Computed values

Within DFT (r2SCAN), CaSn2S3 in P-3m1 is found to have an electron effective mass of 0.29 electron masses. Mg2Pd4Zn3 in C2/m was studied in DFT (r2SCAN), where its electrons per atom (filled shells, Pd 4d) equals 9.6, its band centre from the Fermi level (filled shells, Pd 4d) equals -3.22 eV, its electrons per atom (filled shells, Zn 3d) equals 10 and its band centre from the Fermi level (filled shells, Zn 3d) equals -7.43 eV. Co6NiPt in C2/m was studied in DFT (r2SCAN), where its formation energy equals 0.0 eV per atom. NiPdAg in P4/nmm was studied in DFT (r2SCAN), where its magnetisation equals 0.27 T and its spin polarisation at Fermi level equals -44 %. K8Sb2Se in Immm was studied in r²SCAN+rVV10, where its electron effective mass equals 0.22 electron masses. SrPdO3 in Pnma was studied in DFT (r2SCAN), where its mean Bader basin volume (Sr) equals 15.1 Å³, its mean Bader basin volume (Pd) equals 11.1 Å³ and its mean Bader basin volume (O) equals 11.9 Å³. Within DFT (r2SCAN), Rb2SrV4O12 in P4/nbm is found to have an electron mass (in the ab plane) of 4.1 m_e and an electron mass (along c) of 7.0 m_e. Within r²SCAN+rVV10, CrSCl in Pmmn is found to have an electron effective mass of 0.57 electron masses. Sr4Pd3In in Pmm2 was studied in DFT (r2SCAN), where its permittivity at 633 nm (ε1) equals -3.7 and its permittivity at 633 nm (ε2) equals 13. Within DFT (r2SCAN), CoRhCuGe in F-43m is found to have a colour CIELAB (L*) of 79, a colour CIELAB (a*) of -2, a colour CIELAB (b*) of 8 and a colour CIELAB (C*) of 8. Within DFT (r2SCAN), Ca2RuAgN in P4/mmm is found to have a width of hyperbolic range of 0.00 eV and a mean interband ε2 from 800 to 2500 nm of 29. Within hybrid DFT (HSE06), AgTaCl6 in R-3 is found to have a calculated band gap of 3.1 eV. Within r²SCAN+U, Sr3NiRh2O9 in P-3m1 is found to have a resistivity times mean free path along worst axis of 81.6 ×10⁻¹⁶ Ω m² and a spin polarisation of current of -100 %. Within DFT (r2SCAN), Y3Pt2AuZn3 in P-62m is found to have a bulk modulus of 106 GPa. Within DFT (r2SCAN), Sc5AsSe5 in C2/m is found to have an absorption of a small sphere in water (400 to 700 nm) of 7.0 μm²/μm³ and an absorption of a small sphere in water (700 to 1350 nm) of 16 μm²/μm³. KICl2 in P21/c was studied in r²SCAN+rVV10 shifted to the HSE06 gap, where its refractive index at long wavelengths equals 1.91, its electronic permittivity equals 3.66, its refractive index at 589 nm equals 1.99, its birefringence at long wavelengths equals 0.127, its birefringence at 589 nm equals 0.151 and its Abbe number equals 15.